Computed values

InSb5Te9 (P3m1, no. 156), Si_{Sb} defect (site 4 of 5), 20% Si
functional: DFT-HSE06
calculated occupied-unoccupied gap: 0.000 eV

CoPt3Ni3, (010) film, about 7 Å thick (on the ordered crystal's own axes)
functional: BLYP
near-Fermi-level density of states (DOS, window half-width ≈ 0.2 eV): 1.397 states/eV per atom
spin polarization near the Fermi level: -62.70 %
maximum local spin moment: 1.920 μ_B

HfTaAu (P4/nmm), (100) surface, 8.6 Å film
functional: r²SCAN+SOC
WF: 3.8 eV

Mg2Pt3Pd8 (P-1, no. 2)
functional: DFT-PBEsol
calculated band gap Eg: 0.0 eV